Formula; Space group; System; Functional; Remark; Result
Pt5Pd2Zn; Pbam; -; TASK; -; electronic DOS in a window of about ±0.4 eV centered on the Fermi energy 1.000 states/eV per atom
LaInO; P4/nmm; neutral H in an interstitial position, 24-atom cell; r2SCAN; -; electronic DOS in a window of about ±0.4 eV centered on the Fermi energy 0.365 states/eV per atom
MoCo8; I4/mmm; neutral N in an interstitial position, 27-atom cell; r2SCAN; -; "electronic DOS in a window of about ±0.4 eV centered on the Fermi energy 1.027 states/eV per atom; spin polarization around the Fermi energy -31.96 %; total magnetization of the cell 39.25 μB; highest spin moment of any atom 1.838 μB"
ordered Sn1.5Si5.5C; P3m1; -; LDA; -; electronic DOS in a window of about ±0.4 eV centered on the Fermi energy 0.140 states/eV per atom
Ca2Pt3ZnSi4; C222; Ge substitutional on Si (site 1 of 3), 1 in 12; r2SCAN; -; electronic DOS in a window of about ±0.4 eV centered on the Fermi energy 0.367 states/eV per atom
Mg2Sc2Cu; I4/mmm; -; HSE06; doubtful: the average over energy may be far from the value at the Fermi level itself, and can even change the other way; electronic DOS in a window of about ±0.4 eV centered on the Fermi energy 0.512 states/eV per atom
Zr2CuGe4; Cmcm; -; LDA; -; electronic DOS in a window of about ±0.4 eV centered on the Fermi energy 0.307 states/eV per atom
NbRh; P4/mmm; -; PBEsol+SOC; -; electronic DOS in a window of about ±0.4 eV centered on the Fermi energy 0.859 states/eV per atom
Pd8InSn2; Immm; -; r2SCAN+D3(BJ)-ATM; -; electronic DOS in a window of about ±0.4 eV centered on the Fermi energy 0.313 states/eV per atom
La5TlS4; I4/m; -; BLYP; -; electronic DOS in a window of about ±0.4 eV centered on the Fermi energy 0.538 states/eV per atom
SrRuIrO6; P312; -; PBEsol; -; "electronic DOS in a window of about ±0.4 eV centered on the Fermi energy 0.586 states/eV per atom; spin polarization around the Fermi energy 13.87 %; highest spin moment of any atom 0.785 μB"
ordered Sr0.5Ca0.5Pd2Sn; P-6m2; Ga substitutional on Sn, 1 in 8; vdW-DF2; -; electronic DOS in a window of about ±0.4 eV centered on the Fermi energy 0.501 states/eV per atom
PtPbAsO6; P312; -; r2SCAN+rVV10; -; electronic DOS in a window of about ±0.4 eV centered on the Fermi energy 0.327 states/eV per atom
ordered LaGa0.5Al2.5; Amm2; Cd substitutional on Ga, 1 in 4; PBEsol; -; electronic DOS in a window of about ±0.4 eV centered on the Fermi energy 0.390 states/eV per atom
Ba2IrBiN; P4/mmm; Ru substitutional on Ir, 1 in 6; optPBE-vdW; -; electronic DOS in a window of about ±0.4 eV centered on the Fermi energy 0.473 states/eV per atom
Y2Pd6P3; P31m; neutral P antisite on the Pd site (10-fold site), 33-atom cell; LDA; -; electronic DOS in a window of about ±0.4 eV centered on the Fermi energy 0.422 states/eV per atom